Calculated properties

Sc₆IrO₁₂ (R3̄, No. 148) / an estimate of the branch point (r²SCAN+rVV10) (remark: by a rule for s and p bands) / E_CNL − E_V: 1.34 eV
NiSb2O4 (P42/mbc) / an estimate of the branch point (r²SCAN+U+rVV10) (remark: by a rule for s and p bands) / E_CNL − E_V: 1.38 eV
BaY₂NiO₅ (Immm, No. 71) / an estimate of the branch point (r²SCAN+U+rVV10) (remark: by a rule for s and p bands) / E_CNL − E_V: 1.57 eV